Relaxed structures from a DFT study of the reaction O-H* + SiI4 → O-SiI3* + HI (first ligand exchange) on hydroxylated α-Al2O3(0001), with 15.3 bridging OH per nm²

They can include metastable forms, forms that only their symmetry keeps from distorting, and reference structures, such as a clean host or a free molecule. Many lattices were held, and may come from another functional. Learned potentials proposed many of the starting structures, and made any amorphous part.

A slab (49 Al, 21 H, 4 I, 84 O and 1 Si atoms), relaxed in r2SCAN+rVV10 with the first 35 atoms held:
159
Lattice="12.5758 0 0 -6.2879 10.891 0 0 0 25" pbc="T T F"
Al 0.001 0 6
Al 8.085 1.556 6
Al 3.594 3.112 6
Al -0.897 4.668 6
Al 7.187 6.224 6
Al 2.696 7.78 6
Al -1.796 9.335 6
O 11.002 0.59 6.137
O 1.299 1.069 6.137
O 3.871 1.453 6.137
O 6.511 2.146 6.137
O 9.383 2.625 6.137
O -0.621 3.009 6.137
O 2.019 3.702 6.137
O 4.892 4.181 6.137
O 7.464 4.565 6.137
O -2.472 5.258 6.137
O 0.401 5.737 6.137
O 2.972 6.121 6.137
O 5.612 6.814 6.137
O -4.091 7.293 6.137
O -1.519 7.677 6.137
O 1.121 8.369 6.137
O 3.994 8.848 6.137
O 6.565 9.233 6.137
O -3.37 9.925 6.137
O -0.498 10.404 6.137
O 2.074 10.789 6.137
Al 5.391 1.038 7.002
Al 0.899 2.594 7.002
Al 8.984 4.149 7.002
Al 4.492 5.705 7.002
Al 0.001 7.261 7.002
Al -4.491 8.817 7.002
Al 3.594 10.373 7.002
Al 2.696 0.519 7.278
Al 10.78 2.075 7.278
Al 6.289 3.631 7.277
Al 1.797 5.187 7.277
Al -2.694 6.743 7.278
Al 5.391 8.299 7.279
Al 0.899 9.855 7.278
O 4.276 0.066 8.279
O 6.787 0.559 8.276
O 9.598 0.932 8.276
O -0.215 1.622 8.278
O 2.296 2.114 8.274
O 5.107 2.488 8.276
O 7.869 3.179 8.278
O 10.38 3.672 8.276
O 0.616 4.044 8.276
O 3.378 4.735 8.276
O 5.889 5.227 8.276
O 8.701 5.6 8.277
O -1.114 6.29 8.278
O 1.398 6.783 8.275
O 4.209 7.155 8.277
O 6.971 7.845 8.279
O -3.093 8.339 8.277
O -0.283 8.711 8.278
O 2.48 9.402 8.277
O 4.991 9.894 8.275
O -4.774 10.266 8.277
Al 8.086 1.555 9.148
Al 3.594 3.111 9.146
Al -0.896 4.666 9.149
Al 7.187 6.222 9.149
Al 2.696 7.778 9.148
Al -6.287 10.89 9.148
Al -1.795 9.334 9.15
Al 5.387 1.039 9.605
Al 0.896 2.594 9.606
Al 8.982 4.151 9.606
Al 4.488 5.706 9.605
Al -0.003 7.261 9.606
Al -4.493 8.818 9.608
Al 3.59 10.374 9.606
O 8.359 0.122 10.458
O 11.186 0.477 10.462
O 1.11 0.962 10.459
O 3.867 1.676 10.456
O 6.697 2.033 10.461
O 9.196 2.52 10.46
O -0.624 3.233 10.456
O 2.207 3.592 10.456
O 4.704 4.075 10.457
O 7.463 4.79 10.455
O -2.287 5.146 10.465
O 0.212 5.631 10.46
O 2.969 6.345 10.457
O 5.797 6.701 10.465
O 8.297 7.188 10.465
O -1.521 7.902 10.461
O 1.304 8.259 10.461
O 3.805 8.743 10.46
O 6.562 9.454 10.461
O -3.186 9.813 10.467
O -0.686 10.3 10.464
Al 2.695 0.519 11.383
Al 10.781 2.073 11.379
Al 6.29 3.629 11.376
Al 1.797 5.184 11.38
Al -2.692 6.741 11.384
Al 5.388 8.295 11.383
Al 0.899 9.854 11.381
Al 12.553 0.019 11.715
Al 8.063 1.577 11.716
Al 3.573 3.132 11.711
Al -0.918 4.687 11.717
Al 7.165 6.242 11.716
Al 2.668 7.799 11.713
Al -1.819 9.357 11.72
O 5.116 2.653 12.548
O 0.626 4.205 12.546
O 6.941 0.442 12.607
H 4.817 0.609 12.644
O 9.605 1.099 12.56
O -0.423 1.542 12.62
O 2.436 2.004 12.584
H 0.332 2.157 12.633
O 7.661 3.098 12.621
O -2.042 3.553 12.605
H 8.415 3.713 12.644
O 3.169 4.649 12.627
O 6.042 5.104 12.594
H 3.922 5.267 12.649
O 8.708 5.765 12.561
O -1.319 6.208 12.629
O 1.543 6.666 12.595
H -0.56 6.82 12.643
O 4.21 7.325 12.557
O 6.759 7.759 12.635
O -2.941 8.221 12.608
O -0.277 8.88 12.563
O 2.271 9.32 12.623
O 5.141 9.777 12.605
H 3.026 9.935 12.641
O -4.769 10.435 12.564
O -2.222 10.879 12.63
H 7.513 8.376 12.655
H 7.353 0.149 13.425
H 2.795 1.753 13.44
H -1.638 3.26 13.427
H 6.434 4.799 13.417
H 1.909 6.387 13.439
H -2.538 7.93 13.431
H 5.536 9.495 13.434
H 9.773 1.355 13.467
H 5.283 2.889 13.461
H 0.824 4.423 13.458
H 8.879 6.015 13.469
H 4.35 7.597 13.464
H -0.103 9.139 13.469
H -4.601 10.702 13.468
I 5.069 6.01 15.902
I 3.928 2.193 16.031
I 1.181 5.131 16.128
Si 3.431 4.456 16.813
I 3.534 4.479 19.249

A slab (49 Al, 21 H, 4 I, 84 O and 1 Si atoms), relaxed in r2SCAN+rVV10 with the first 35 atoms held:
159
Lattice="12.5758 0 0 -6.2879 10.891 0 0 0 25" pbc="T T F"
Al 0.001 0 6
Al 8.085 1.556 6
Al 3.594 3.112 6
Al -0.897 4.668 6
Al 7.187 6.224 6
Al 2.696 7.78 6
Al -1.796 9.335 6
O 11.002 0.59 6.137
O 1.299 1.069 6.137
O 3.871 1.453 6.137
O 6.511 2.146 6.137
O 9.383 2.625 6.137
O -0.621 3.009 6.137
O 2.019 3.702 6.137
O 4.892 4.181 6.137
O 7.464 4.565 6.137
O -2.472 5.258 6.137
O 0.401 5.737 6.137
O 2.972 6.121 6.137
O 5.612 6.814 6.137
O -4.091 7.293 6.137
O -1.519 7.677 6.137
O 1.121 8.369 6.137
O 3.994 8.848 6.137
O 6.565 9.233 6.137
O -3.37 9.925 6.137
O -0.498 10.404 6.137
O 2.074 10.789 6.137
Al 5.391 1.038 7.002
Al 0.899 2.594 7.002
Al 8.984 4.149 7.002
Al 4.492 5.705 7.002
Al 0.001 7.261 7.002
Al -4.491 8.817 7.002
Al 3.594 10.373 7.002
Al 2.695 0.514 7.28
Al 10.778 2.072 7.281
Al 6.294 3.632 7.278
Al 1.796 5.19 7.273
Al -2.697 6.743 7.276
Al 5.391 8.299 7.282
Al 0.901 9.855 7.277
O 4.28 0.066 8.275
O 6.79 0.56 8.28
O 9.6 0.929 8.279
O -0.211 1.622 8.282
O 2.295 2.124 8.284
O 5.114 2.492 8.279
O 7.868 3.175 8.282
O 10.377 3.665 8.271
O 0.622 4.045 8.29
O 3.38 4.729 8.274
O 5.886 5.217 8.287
O 8.697 5.595 8.276
O -1.124 6.293 8.264
O 1.398 6.783 8.271
O 4.209 7.151 8.275
O 6.973 7.846 8.278
O -3.094 8.34 8.273
O -0.285 8.714 8.278
O 2.477 9.401 8.279
O 4.992 9.893 8.278
O -4.772 10.271 8.278
Al 3.606 3.113 9.108
Al -0.922 4.669 9.139
Al 8.093 1.553 9.162
Al 7.192 6.223 9.159
Al 2.698 7.781 9.152
Al -1.805 9.336 9.155
Al -6.285 10.885 9.161
Al 5.413 1.019 9.608
Al 0.886 2.586 9.613
Al 8.968 4.143 9.617
Al 4.509 5.711 9.615
Al -0.018 7.292 9.585
Al -4.492 8.811 9.611
Al 3.596 10.368 9.618
O 3.861 1.643 10.421
O 0.16 5.651 10.405
O 2.973 6.308 10.435
O 8.36 0.113 10.466
O 11.193 0.478 10.466
O 1.125 0.972 10.473
O 6.69 2.036 10.475
O 9.197 2.512 10.467
O -0.622 3.236 10.455
O 2.243 3.622 10.503
O 4.679 4.085 10.523
O 7.456 4.785 10.47
O -2.296 5.132 10.463
O 5.814 6.703 10.453
O 8.309 7.178 10.455
O -1.527 7.898 10.455
O 1.317 8.226 10.47
O 3.813 8.726 10.456
O 6.573 9.468 10.461
O -3.184 9.805 10.465
O -0.673 10.281 10.464
Al 1.686 5.237 11.216
Al 2.692 0.483 11.41
Al 10.78 2.066 11.406
Al 6.312 3.646 11.44
Al -2.693 6.729 11.395
Al 5.412 8.307 11.402
Al 0.918 9.827 11.402
Al 3.622 2.989 11.622
Al 12.557 0.025 11.74
Al 8.062 1.563 11.732
Al -0.922 4.668 11.721
Al 7.17 6.254 11.731
Al 2.728 7.771 11.741
Al -1.802 9.334 11.724
O 0.694 4.228 12.482
O 4.273 7.337 12.523
O 6.92 0.431 12.597
O 9.604 1.098 12.569
O -0.418 1.551 12.621
O 2.476 2.045 12.603
O 5.095 2.734 12.559
O 7.669 3.084 12.631
O -2.028 3.55 12.617
O 6.056 5.126 12.633
O 8.71 5.765 12.567
O -1.308 6.195 12.604
O 1.701 6.526 12.554
O 6.794 7.789 12.595
O -2.938 8.215 12.597
H 7.553 8.395 12.638
O -0.26 8.839 12.563
O 2.268 9.286 12.622
O 5.137 9.792 12.595
O -4.76 10.462 12.584
O -2.211 10.861 12.607
H 4.853 0.551 12.666
H 0.33 2.174 12.654
H 8.425 3.696 12.675
H -0.579 6.836 12.651
H 3.03 9.889 12.683
H 0.808 4.487 13.412
H 1.942 6.249 13.448
H 7.239 0.193 13.473
H 9.772 1.315 13.487
H 2.809 1.858 13.495
H 5.189 2.667 13.518
H -1.672 3.294 13.474
H 6.446 4.877 13.48
H 8.855 5.991 13.488
H 4.502 7.316 13.46
H -2.608 7.958 13.462
H -0.069 9.02 13.485
H 5.42 9.493 13.465
H -4.595 10.695 13.499
H 4.343 5.097 13.664
O 3.509 4.812 14.094
I 4.198 2.249 15.821
Si 3.551 4.754 15.798
I 1.018 5.23 15.803
I 5.433 6.548 15.825
I 3.538 4.787 18.417

A slab (49 Al, 21 H, 4 I, 84 O and 1 Si atoms), relaxed in r2SCAN+rVV10 with the first 35 atoms held:
159
Lattice="12.5758 0 0 -6.2879 10.891 0 0 0 25" pbc="T T F"
Al 0.001 0 6
Al 8.085 1.556 6
Al 3.594 3.112 6
Al -0.897 4.668 6
Al 7.187 6.224 6
Al 2.696 7.78 6
Al -1.796 9.335 6
O 11.002 0.59 6.137
O 1.299 1.069 6.137
O 3.871 1.453 6.137
O 6.511 2.146 6.137
O 9.383 2.625 6.137
O -0.621 3.009 6.137
O 2.019 3.702 6.137
O 4.892 4.181 6.137
O 7.464 4.565 6.137
O -2.472 5.258 6.137
O 0.401 5.737 6.137
O 2.972 6.121 6.137
O 5.612 6.814 6.137
O -4.091 7.293 6.137
O -1.519 7.677 6.137
O 1.121 8.369 6.137
O 3.994 8.848 6.137
O 6.565 9.233 6.137
O -3.37 9.925 6.137
O -0.498 10.404 6.137
O 2.074 10.789 6.137
Al 5.391 1.038 7.002
Al 0.899 2.594 7.002
Al 8.984 4.149 7.002
Al 4.492 5.705 7.002
Al 0.001 7.261 7.002
Al -4.491 8.817 7.002
Al 3.594 10.373 7.002
Al 2.695 0.513 7.279
Al 10.778 2.072 7.281
Al 6.295 3.631 7.278
Al 1.796 5.19 7.272
Al -2.697 6.743 7.276
Al 5.391 8.3 7.282
Al 0.902 9.855 7.278
O 4.281 0.067 8.277
O 6.788 0.563 8.281
O 9.598 0.93 8.276
O -0.211 1.622 8.279
O 2.296 2.123 8.284
O 5.114 2.492 8.279
O 7.866 3.175 8.283
O 10.376 3.666 8.27
O 0.622 4.045 8.291
O 3.38 4.728 8.272
O 5.886 5.218 8.286
O 8.696 5.595 8.275
O -1.121 6.292 8.263
O 1.4 6.783 8.273
O 4.209 7.15 8.275
O 6.973 7.845 8.275
O -3.092 8.341 8.271
O -0.282 8.713 8.277
O 2.476 9.4 8.278
O 4.991 9.893 8.274
O -4.772 10.27 8.275
Al 3.607 3.113 9.106
Al -0.922 4.666 9.139
Al 8.094 1.553 9.163
Al 7.192 6.225 9.156
Al 2.7 7.783 9.157
Al -1.803 9.335 9.154
Al 6.289 10.884 9.159
Al 5.413 1.018 9.609
Al 0.883 2.582 9.612
Al 8.967 4.145 9.618
Al 4.512 5.712 9.606
Al -0.014 7.29 9.585
Al -4.492 8.814 9.61
Al 3.594 10.368 9.619
O 3.866 1.642 10.43
O 0.162 5.651 10.41
O 2.978 6.3 10.437
O 8.316 7.18 10.45
O 8.355 0.116 10.458
O 11.192 0.48 10.457
O 1.123 0.968 10.466
O 6.676 2.041 10.49
O 9.19 2.515 10.464
O -0.624 3.236 10.454
O 2.241 3.619 10.5
O 4.676 4.083 10.513
O 7.453 4.789 10.471
O -2.293 5.135 10.459
O 5.814 6.707 10.453
O -1.521 7.899 10.452
O 1.32 8.215 10.478
O 3.811 8.726 10.453
O 6.57 9.463 10.454
O -3.18 9.805 10.463
O -0.669 10.281 10.464
Al 1.688 5.232 11.213
Al 2.686 0.476 11.41
Al 10.774 2.064 11.406
Al 6.299 3.654 11.444
Al -2.682 6.734 11.388
Al 5.412 8.306 11.411
Al 0.929 9.825 11.398
Al 3.618 2.989 11.619
Al 12.55 0.017 11.737
Al 8.054 1.572 11.737
Al -0.928 4.666 11.725
Al 7.196 6.262 11.721
Al -1.795 9.343 11.723
Al 2.745 7.758 11.75
O 0.688 4.224 12.476
O 6.93 0.423 12.603
O 9.598 1.1 12.555
O -0.43 1.538 12.616
O 2.455 2.034 12.58
O 5.075 2.739 12.608
O 7.65 3.099 12.635
O -2.032 3.55 12.609
O 6.01 5.176 12.586
O 8.725 5.759 12.556
O -1.301 6.198 12.605
O 1.748 6.491 12.59
O 4.282 7.384 12.589
O 6.812 7.786 12.596
O -2.929 8.217 12.591
H 7.56 8.406 12.633
O -0.254 8.836 12.561
O 2.278 9.279 12.613
O 5.121 9.785 12.574
O -4.764 10.45 12.567
O -2.21 10.866 12.613
H 4.841 0.574 12.682
H 0.309 2.166 12.682
H 8.406 3.71 12.684
H -0.576 6.845 12.65
H 3.042 9.88 12.683
H 4.579 6.483 12.784
H 0.836 4.446 13.401
H 7.28 0.179 13.465
H 9.778 1.295 13.48
H 2.748 1.863 13.482
H 5.058 3.032 13.528
H -1.707 3.299 13.481
H 6.196 4.975 13.508
H 8.895 5.957 13.478
H 2.096 6.2 13.451
H -2.603 7.959 13.458
H -0.07 9.06 13.475
H 5.336 9.462 13.454
H -4.644 10.669 13.495
I 3.306 4.489 15.025
O 0.22 3.184 15.303
H 1.166 3.495 15.353
I 9.824 2.096 16.104
I -5.699 10.774 16.08
Si -0.319 2.145 16.408
I 0.217 2.846 18.67

A slab (49 Al, 21 H, 4 I, 84 O and 1 Si atoms), relaxed in r2SCAN+rVV10 with the first 35 atoms held:
159
Lattice="12.5758 0 0 -6.2879 10.891 0 0 0 25" pbc="T T F"
Al 0.001 0 6
Al 8.085 1.556 6
Al 3.594 3.112 6
Al -0.897 4.668 6
Al 7.187 6.224 6
Al 2.696 7.78 6
Al -1.796 9.335 6
O 11.002 0.59 6.137
O 1.299 1.069 6.137
O 3.871 1.453 6.137
O 6.511 2.146 6.137
O 9.383 2.625 6.137
O -0.621 3.009 6.137
O 2.019 3.702 6.137
O 4.892 4.181 6.137
O 7.464 4.565 6.137
O -2.472 5.258 6.137
O 0.401 5.737 6.137
O 2.972 6.121 6.137
O 5.612 6.814 6.137
O -4.091 7.293 6.137
O -1.519 7.677 6.137
O 1.121 8.369 6.137
O 3.994 8.848 6.137
O 6.565 9.233 6.137
O -3.37 9.925 6.137
O -0.498 10.404 6.137
O 2.074 10.789 6.137
Al 5.391 1.038 7.002
Al 0.899 2.594 7.002
Al 8.984 4.149 7.002
Al 4.492 5.705 7.002
Al 0.001 7.261 7.002
Al -4.491 8.817 7.002
Al 3.594 10.373 7.002
Al 2.695 0.519 7.283
Al 10.78 2.072 7.278
Al 6.29 3.629 7.279
Al 1.799 5.186 7.279
Al -2.696 6.744 7.274
Al 5.39 8.299 7.281
Al 0.9 9.856 7.276
O 4.277 0.072 8.279
O 6.788 0.559 8.273
O 9.601 0.93 8.273
O -0.212 1.623 8.277
O 2.296 2.127 8.297
O 5.111 2.494 8.288
O 7.871 3.175 8.274
O 10.38 3.668 8.269
O 0.623 4.045 8.288
O 3.379 4.725 8.292
O 5.884 5.218 8.283
O 8.698 5.597 8.27
O -1.12 6.293 8.265
O 1.399 6.781 8.273
O 4.204 7.148 8.278
O 6.972 7.844 8.273
O -3.092 8.34 8.271
O -0.285 8.714 8.274
O 2.479 9.401 8.272
O 4.993 9.893 8.274
O -4.773 10.269 8.275
Al 8.09 1.549 9.145
Al -0.91 4.668 9.132
Al 7.188 6.221 9.143
Al 2.694 7.784 9.149
Al -1.8 9.34 9.148
Al 3.605 3.107 9.175
Al -6.285 10.889 9.156
Al 5.395 1.038 9.614
Al 0.898 2.591 9.617
Al 8.976 4.141 9.601
Al 4.493 5.703 9.612
Al -0.01 7.283 9.587
Al -4.493 8.817 9.605
Al 3.598 10.366 9.608
O 0.169 5.642 10.415
O 8.311 7.181 10.446
O 3.809 8.727 10.446
O 8.363 0.113 10.451
O 11.194 0.471 10.459
O 1.115 0.962 10.461
O 3.868 1.684 10.462
O 6.709 2.035 10.455
O 9.204 2.511 10.456
O -0.626 3.233 10.451
O 2.222 3.621 10.538
O 4.679 4.09 10.528
O 7.464 4.783 10.451
O -2.297 5.14 10.452
O 2.962 6.302 10.468
O 5.808 6.7 10.45
O -1.519 7.902 10.452
O 1.316 8.242 10.452
O 6.568 9.456 10.453
O -3.179 9.811 10.454
O -0.674 10.295 10.462
Al 1.692 5.22 11.284
Al 2.7 0.507 11.381
Al 10.787 2.058 11.387
Al 6.302 3.634 11.389
Al -2.689 6.741 11.377
Al 5.404 8.295 11.397
Al 0.92 9.834 11.384
Al 12.557 0.003 11.734
Al 8.076 1.562 11.707
Al -0.95 4.671 11.701
Al 7.193 6.251 11.703
Al 2.727 7.775 11.724
Al -1.805 9.349 11.713
Al 3.594 3.119 11.787
O 5.17 2.619 12.53
O 0.625 4.23 12.509
O 8.723 5.756 12.548
O 1.601 6.608 12.529
O 6.96 0.432 12.611
H 4.829 0.587 12.637
O 9.614 1.091 12.55
O -0.419 1.535 12.617
O 2.44 1.968 12.585
H 0.34 2.143 12.644
O 7.689 3.103 12.609
O 10.525 3.546 12.596
H 8.441 3.726 12.596
O 6.044 5.133 12.563
O -1.314 6.202 12.604
H -0.58 6.84 12.61
O 4.257 7.363 12.577
O 6.799 7.768 12.596
O -2.933 8.216 12.59
H 7.545 8.391 12.624
O -0.263 8.861 12.563
O 2.281 9.291 12.608
O 5.122 9.769 12.577
O -4.758 10.42 12.554
O -2.212 10.863 12.614
H 4.521 6.434 12.661
H 3.047 9.891 12.659
O 3.284 4.451 13.126
H 7.362 0.158 13.441
H 0.697 4.513 13.426
H -2.571 7.941 13.437
H 5.357 9.408 13.436
H 9.788 1.288 13.473
H 2.748 1.677 13.452
H 5.42 2.631 13.455
H -1.715 3.282 13.458
H 6.322 4.926 13.46
H 8.876 5.981 13.467
H 1.627 6.496 13.482
H -0.109 9.153 13.463
H -4.585 10.623 13.474
Si 3.37 4.498 14.702
I 8.242 2.781 15.499
I 5.035 6.001 15.704
I 3.809 2.297 15.784
I 1.237 5.238 15.79
H 8.572 2.607 17.082

A slab (49 Al, 21 H, 4 I, 84 O and 1 Si atoms), relaxed in r2SCAN+rVV10 with the first 35 atoms held:
159
Lattice="12.5758 0 0 -6.2879 10.891 0 0 0 25" pbc="T T F"
Al 0.001 0 6
Al 8.085 1.556 6
Al 3.594 3.112 6
Al -0.897 4.668 6
Al 7.187 6.224 6
Al 2.696 7.78 6
Al -1.796 9.335 6
O 11.002 0.59 6.137
O 1.299 1.069 6.137
O 3.871 1.453 6.137
O 6.511 2.146 6.137
O 9.383 2.625 6.137
O -0.621 3.009 6.137
O 2.019 3.702 6.137
O 4.892 4.181 6.137
O 7.464 4.565 6.137
O -2.472 5.258 6.137
O 0.401 5.737 6.137
O 2.972 6.121 6.137
O 5.612 6.814 6.137
O -4.091 7.293 6.137
O -1.519 7.677 6.137
O 1.121 8.369 6.137
O 3.994 8.848 6.137
O 6.565 9.233 6.137
O -3.37 9.925 6.137
O -0.498 10.404 6.137
O 2.074 10.789 6.137
Al 5.391 1.038 7.002
Al 0.899 2.594 7.002
Al 8.984 4.149 7.002
Al 4.492 5.705 7.002
Al 0.001 7.261 7.002
Al -4.491 8.817 7.002
Al 3.594 10.373 7.002
Al 2.695 0.519 7.283
Al 10.78 2.072 7.278
Al 6.29 3.629 7.279
Al 1.799 5.186 7.278
Al -2.696 6.744 7.274
Al 5.39 8.299 7.281
Al 0.9 9.856 7.276
O 4.277 0.072 8.279
O 6.788 0.559 8.273
O 9.601 0.929 8.273
O -0.212 1.623 8.277
O 2.296 2.127 8.297
O 5.111 2.494 8.288
O 7.871 3.175 8.274
O 10.379 3.668 8.268
O 0.624 4.045 8.287
O 3.379 4.725 8.291
O 5.884 5.218 8.282
O 8.698 5.597 8.269
O -1.12 6.293 8.264
O 1.399 6.781 8.273
O 4.204 7.148 8.278
O 6.972 7.844 8.273
O -3.092 8.34 8.271
O -0.285 8.714 8.274
O 2.479 9.401 8.272
O 4.993 9.893 8.273
O -4.773 10.269 8.275
Al 8.09 1.549 9.145
Al -0.909 4.667 9.131
Al 7.188 6.221 9.143
Al 2.694 7.784 9.148
Al -1.8 9.34 9.148
Al 3.605 3.108 9.175
Al -6.285 10.889 9.155
Al 5.395 1.038 9.614
Al 0.899 2.591 9.617
Al 8.976 4.141 9.6
Al 4.493 5.703 9.612
Al -0.01 7.283 9.586
Al -4.493 8.817 9.605
Al 3.598 10.366 9.608
O -0.627 3.233 10.449
O -2.297 5.14 10.45
O 0.169 5.642 10.415
O 8.311 7.181 10.445
O 3.809 8.727 10.445
O 8.363 0.113 10.453
O 11.193 0.472 10.458
O 1.116 0.963 10.461
O 3.868 1.684 10.462
O 6.709 2.034 10.455
O 9.204 2.511 10.455
O 2.222 3.62 10.537
O 4.68 4.09 10.528
O 7.463 4.783 10.45
O 2.962 6.302 10.467
O 5.808 6.7 10.45
O -1.519 7.902 10.452
O 1.316 8.242 10.452
O 6.568 9.456 10.453
O -3.179 9.811 10.455
O -0.674 10.295 10.462
Al 1.693 5.22 11.284
Al 2.7 0.507 11.381
Al 10.788 2.058 11.386
Al 6.302 3.634 11.388
Al -2.689 6.741 11.375
Al 5.404 8.295 11.396
Al 0.92 9.833 11.383
Al 12.557 0.004 11.733
Al 8.076 1.561 11.707
Al -0.95 4.672 11.699
Al 7.192 6.251 11.703
Al 2.727 7.775 11.724
Al -1.805 9.349 11.713
Al 3.594 3.119 11.787
O 5.171 2.619 12.529
O 0.625 4.229 12.506
O 8.722 5.755 12.546
O 1.602 6.606 12.529
O 6.96 0.432 12.613
H 4.829 0.586 12.639
O 9.614 1.092 12.552
O -0.42 1.536 12.616
O 2.441 1.968 12.586
H 0.339 2.145 12.643
O 7.69 3.104 12.607
O 10.524 3.547 12.593
H 8.443 3.726 12.588
O 6.044 5.133 12.564
O -1.315 6.202 12.603
H -0.583 6.843 12.61
O 4.257 7.363 12.575
O 6.799 7.768 12.596
O -2.935 8.216 12.589
H 7.546 8.391 12.624
O -0.264 8.859 12.563
O 2.28 9.29 12.609
O 5.122 9.77 12.576
O -4.758 10.421 12.554
O -2.212 10.862 12.615
H 4.522 6.435 12.66
H 3.046 9.89 12.662
O 3.283 4.452 13.126
H 7.364 0.154 13.441
H 0.698 4.507 13.425
H -2.577 7.941 13.437
H 5.357 9.409 13.435
H 9.791 1.294 13.473
H 2.75 1.678 13.452
H 5.418 2.635 13.455
H -1.719 3.287 13.456
H 6.325 4.925 13.461
H 8.879 5.974 13.466
H 1.625 6.495 13.482
H -0.109 9.148 13.464
H -4.586 10.625 13.474
Si 3.368 4.504 14.703
I 8.263 2.852 15.494
I 5.017 6.026 15.701
I 3.83 2.309 15.787
I 1.225 5.223 15.787
H 8.611 2.757 17.08

A slab (49 Al, 21 H, 4 I, 84 O and 1 Si atoms), relaxed in r2SCAN+rVV10 with the first 35 atoms held:
159
Lattice="12.5758 0 0 -6.2879 10.891 0 0 0 25" pbc="T T F"
Al 0.001 0 6
Al 8.085 1.556 6
Al 3.594 3.112 6
Al -0.897 4.668 6
Al 7.187 6.224 6
Al 2.696 7.78 6
Al -1.796 9.335 6
O 11.002 0.59 6.137
O 1.299 1.069 6.137
O 3.871 1.453 6.137
O 6.511 2.146 6.137
O 9.383 2.625 6.137
O -0.621 3.009 6.137
O 2.019 3.702 6.137
O 4.892 4.181 6.137
O 7.464 4.565 6.137
O -2.472 5.258 6.137
O 0.401 5.737 6.137
O 2.972 6.121 6.137
O 5.612 6.814 6.137
O -4.091 7.293 6.137
O -1.519 7.677 6.137
O 1.121 8.369 6.137
O 3.994 8.848 6.137
O 6.565 9.233 6.137
O -3.37 9.925 6.137
O -0.498 10.404 6.137
O 2.074 10.789 6.137
Al 5.391 1.038 7.002
Al 0.899 2.594 7.002
Al 8.984 4.149 7.002
Al 4.492 5.705 7.002
Al 0.001 7.261 7.002
Al -4.491 8.817 7.002
Al 3.594 10.373 7.002
Al 2.696 0.519 7.278
Al 10.78 2.075 7.278
Al 6.289 3.631 7.278
Al 1.798 5.187 7.278
Al -2.694 6.742 7.278
Al 5.39 8.298 7.279
Al 0.899 9.854 7.278
O 4.276 0.066 8.276
O 6.788 0.559 8.275
O 9.599 0.932 8.277
O -0.216 1.623 8.278
O 2.296 2.116 8.276
O 5.107 2.488 8.276
O 7.87 3.179 8.278
O 10.381 3.671 8.276
O 0.616 4.044 8.277
O 3.377 4.735 8.279
O 5.889 5.227 8.278
O 8.7 5.6 8.278
O -1.113 6.289 8.278
O 1.399 6.782 8.277
O 4.209 7.155 8.279
O 6.97 7.846 8.28
O -3.094 8.338 8.275
O -0.281 8.711 8.276
O 2.48 9.402 8.279
O 4.991 9.894 8.277
O -4.774 10.267 8.276
Al 0.001 -0.001 9.148
Al 8.085 1.555 9.148
Al 3.595 3.111 9.149
Al -0.896 4.666 9.149
Al -1.795 9.334 9.146
Al 7.188 6.222 9.151
Al 2.696 7.778 9.151
Al 5.388 1.038 9.605
Al 0.897 2.595 9.607
Al 8.981 4.15 9.606
Al 4.489 5.706 9.608
Al -0.001 7.262 9.606
Al -4.494 8.817 9.606
Al 3.59 10.374 9.607
O 8.36 0.121 10.46
O 11.186 0.478 10.464
O 1.11 0.963 10.459
O 3.868 1.677 10.455
O 6.699 2.035 10.456
O 9.197 2.52 10.462
O -0.621 3.234 10.46
O 2.204 3.591 10.465
O 4.704 4.076 10.462
O 7.462 4.789 10.46
O -2.286 5.144 10.462
O 0.215 5.632 10.463
O 2.972 6.345 10.463
O 5.797 6.701 10.468
O 8.296 7.187 10.463
O -1.522 7.9 10.453
O 1.307 8.256 10.465
O 3.806 8.744 10.465
O 6.563 9.456 10.46
O -3.186 9.813 10.461
O -0.686 10.298 10.457
Al 2.696 0.517 11.379
Al 10.781 2.074 11.382
Al 6.29 3.629 11.378
Al 1.799 5.185 11.385
Al -2.692 6.74 11.377
Al 5.391 8.298 11.383
Al 0.897 9.852 11.384
Al 12.554 0.022 11.715
Al 8.063 1.575 11.715
Al 3.573 3.129 11.717
Al -0.919 4.688 11.716
Al 7.165 6.242 11.722
Al 2.674 7.802 11.72
Al -1.819 9.354 11.71
O 5.12 2.651 12.544
O -0.279 8.874 12.55
O 6.927 0.447 12.589
H 4.824 0.598 12.636
O 9.604 1.098 12.563
O -0.423 1.542 12.623
O 2.444 1.996 12.594
H 0.333 2.156 12.644
O 7.66 3.095 12.624
O -2.042 3.553 12.606
H 8.416 3.709 12.645
O 0.621 4.214 12.567
O 3.173 4.649 12.631
O 6.042 5.108 12.607
H 3.932 5.26 12.648
O 8.709 5.764 12.56
O -1.322 6.209 12.622
O 1.556 6.664 12.612
H -0.572 6.83 12.643
O 4.216 7.327 12.568
O 6.769 7.767 12.63
O -2.941 8.217 12.595
H 7.525 8.382 12.632
O 2.267 9.321 12.63
O 5.147 9.777 12.608
O -4.767 10.436 12.557
O -2.219 10.873 12.625
H 3.015 9.945 12.651
H 7.276 0.176 13.442
H 2.821 1.717 13.434
H -1.635 3.262 13.427
H 6.44 4.805 13.428
H 1.973 6.369 13.426
H -2.537 7.93 13.419
H 5.559 9.49 13.428
H 9.769 1.367 13.468
H 5.312 2.844 13.461
H 0.774 4.5 13.468
H 8.894 6.012 13.466
H 4.379 7.605 13.469
H -0.125 9.128 13.462
H -4.597 10.701 13.463
I -3.75 9.285 15.934
I 3.936 2.122 16.077
I 0.196 9.914 16.11
Si -1.999 10.718 16.834
I -2.065 10.663 19.27
